Calculated properties

CH$_3$ adsorbed on the MeCp-precovered Ir(211) surface (1.6 MeCp/nm²), simulation cell of 1.82 nm² in the surface plane by rev-vdW-DF2 => net Bader charge of the adsorbate -0.20 e, Δφ on adsorption -0.11 eV, highest harmonic vibrational frequency of the adsorbate 3005 1/cm
hydroxylated ($\bar{1}$11) facet of m-HfO$_2$ bearing 2.3 terminal and 2.3 bridging OH groups plus 2.3 adsorbed H$_2$O per nm², F atom (bonded to 2 Hf of the surface) of reacted XeF2 (split into Xe (with no bond to the surface) and 2 × F (on Hf)), 0.76 nm⁻² coverage by r2SCAN ΔSCF on r2SCAN+rVV10 geometries (remark: not checked against measurements; other products may be lower) => F 1s binding energy shift relative to F bonded to Xe in gas-phase XeF$_2$ -1.76 eV, initial-state term of ΔE$_B$(F 1s) relative to F attached to Xe in XeF$_2$ gas -0.79 eV, final-state contribution to the F 1s core-level shift relative to F bonded to Xe in gas-phase XeF$_2$ -0.97 eV
initially clean MgO(100) in which O is replaced by 2 F, 8.5 per square nanometre, recoil ejection of MgF from the surface, kick along the outward normal to the group MgF as a whole with ligands that it shared with its neighbours, which has 3 Mg-F, 1 Mg-O and 1 F-Mg bonds to the surface and whose Mg is outermost, 1.41 nm² cell at 0 K, one trajectory after a recoil of 9.7 eV by r2SCAN molecular dynamics => outgoing polar angle θ$_{out}$ of MgF$_2$ at the point of escape 67 degrees, in-plane COM kinetic energy of the outgoing MgF$_2$ as it escapes the surface 0.90 eV, KE_rot + KE_vib of MgF$_2$ as it clears the surface 1.52 eV, slab kinetic energy as MgF$_2$ clears the surface 1.02 eV, maximum atomic displacement in the slab as the MgF$_2$ clears the surface 0.54 angstrom
gaseous YCl3(thf), name: trichloro(tetrahydrofuran)yttrium by binary-encounter-Bethe (BEB) theory on G0W0 levels//ωB97X-D3(BJ) (remark: not checked against measurements) => electron-impact total ionization cross section (TICS) at 100 eV 25.8 Å², electron-impact total ionization cross section (TICS) at 200 eV 20.2 Å², electron-impact total ionization cross section (TICS) at 500 eV 11.8 Å², electron-impact total ionization cross section (TICS) at 1000 eV 7.10 Å²